Simulation summary

Calculations on a Pb_In center in Br4InK2Na (P2/m) (substitution level 1/4) with PET-OMat-S (machine-learned potential) yield a substitution energy of 0.80 eV.

Calculations on NiTeY3 (P21/m) with HSE06 yield an E_form of -0.81 eV per atom.

With LDA, we obtain for an In_Sn center in Ni10Sn3 (P63/m) (substitution level 1/6) a density of electronic states g(E) within roughly 0.4 eV on either side of the Fermi level of 1.236 states/eV per atom.

With PBEsol, we obtain for the (10-11) surface of μ-Ni6Ta7 (8.3 Å thin film) a density of electronic states g(E) within roughly 0.2 eV on either side of the Fermi level of 1.099 states/eV per atom.

Calculations on a neutral P interstitial in Ga4Al2P3As3 (Pm) (24-atom cell) with PBEsol yield a calculated largest gap near EF of 0.428 eV and a calculated energy separation between the highest filled and lowest empty states of 0.000 eV.

Calculations on a neutral Hf-on-Cu antisite (13-fold site) in HfTi3Cu2 (P4mm) (24-atom cell) with r2SCAN+rVV10+SOC yield a density of electronic states g(E) within roughly 0.4 eV on either side of the Fermi level of 0.841 states/eV per atom.

Calculations on the (100) surface of Cd2ZnSeTe2 (Cmc21) (13.2 Å film) with r2SCAN yield an electron affinity χ of 3.81 eV.

With r2SCAN, we obtain for a Si_As center (site 1 of 3) in Al5As3NSb (Cm) (substitution level 1/18) a lattice parameter a of 20.43 Å, a cell parameter along the b axis of 3.847 Å, a lattice constant c of 5.480 Å, an average bond length at the dopant site (4 nearest neighbors) of 2.380 Å and a ΔV_atom/V_atom of -0.108 %.

With PBEsol, we obtain for Ag3Ba3CaPd3Sr2 (C2) a density of electronic states g(E) within roughly 0.4 eV on either side of the Fermi level of 0.510 states/eV per atom, a GH of 16.00 GPa, a VRH Young's modulus of 41.59 GPa, a maximum zone-centre vibrational frequency of the computational cell of 160.4 cm⁻¹, an enthalpy of mixing ΔH_mix from the Amm2 end members BaSrPdAg and BaCaPdAg of 1.221 meV atom⁻¹ and a VRH Poisson's ratio of 0.299.

Calculations on CdSeTe3Zn3 (Cm) with r2SCAN yield an electron effective mass m* of 0.11 mₑ.

With HSE06, we obtain for the (10-10) surface of La3PtRh2Sn3 (P-62m) (12.9 Å thin film) a density of electronic states g(E) within roughly 0.2 eV on either side of the Fermi level of 0.401 states/eV per atom.

Calculations on the (100) surface of Al2CaRh2 (P4/mbm) (3.7 Å thin film) with r2SCAN yield a density of electronic states g(E) within roughly 0.2 eV on either side of the Fermi level of 0.614 states/eV per atom.

Calculations on Al3CoCu2Sc2Zr (Amm2) with PET-OMat-S (machine-learned potential) yield a volume of 16.5 A^3/atom.

With MACE-MPA-0 (machine-learned potential), we obtain for Al3SbAs2 (Cmcm) a bulk modulus B0 of 72 GPa.

With TASK, we obtain for the (100) surface of Ba2CaS3 (Immm) (8.6 Å thin film) an electron affinity χ of 0.33 eV.

With SOGGA, we obtain for AlPd6Ta (P4/mmm) a calculated band gap of 0.00 eV.

With optB88-vdW, we obtain for Ag2Si2Y (I4/mmm) a density of electronic states g(E) within roughly 0.4 eV on either side of the Fermi level of 0.241 states/eV per atom.

Calculations on a C_O center (site 2 of 2) in magnesium metasilicate post-perovskite (Cmcm) (substitution level 1/36) with HSE06 yield a substitution energy of 8.40 eV.

Calculations on a N_i^0 center in Fe4ScTa (F-43m) (relative to the pure elements, supercell of 24 atoms) with r2SCAN yield a defect formation energy of -0.18 eV.

With r2SCAN0, we obtain for CsRb2Au3Sb2 (C2/m) an onset energy of strong light absorption (abs. coeff. 10/μm) of 2.830 eV, an optical reflectivity at a wavelength of 589 nm of 27.41 %, a refractive index n (λ = 589 nm) of 3.197, an extinction coefficient at 589 nm of 0.000, a refractive index n (λ = 193 nm) of 1.230 and an extinction coefficient at 193 nm of 1.660.

Calculations on AgCu2I4 (P-42m) with PBEsol yield a density of electronic states g(E) within roughly 0.4 eV on either side of the Fermi level of 0.710 states/eV per atom.

With HLE17, we obtain for the (110) surface of H6IrNaRa (F-43m) (11.2 Å thin film) an E_vac − E_VBM of 5.59 eV.

With LDA, we obtain for BaGeMg4Si2 (P4/mmm) a density of electronic states g(E) within roughly 0.4 eV on either side of the Fermi level of 0.183 states/eV per atom.

Calculations on an In_Sn center in Pt9ScSn2 (P4/mmm) (substitution level 1/4) with r2SCAN yield a substitution energy of -0.27 eV.